Calculated properties

SrZnAsF, (100)-oriented film, about 8 Å thick, with P for the outermost As
functional: AM05
ionization potential: 3.25 eV

NaGaO2 (Pna21), (010) slab, 7.2 Å film
functional: r2SCAN+rVV10
ionization potential: 6.07 eV